DFT results

We ran r²SCAN on HSE06 geometries on the $\mathrm{La_{Zr}}$ defect in baddeleyite (ZrO$_{2}$) (charge 0, spin 1/2, about C1 symmetry, nucleus: Zr with 7 O at 2.04 to 2.26 Å, 3.18 Å from the atom with the most spin) (remark: a lower, rearranged state exists; the isotropic part lacks core polarization; in a test radical the isotropic part was over 25% off the all-electron value) and found that its axial ⁹¹Zr hyperfine coupling b (A∥ = a + 2b) is 0.18 MHz.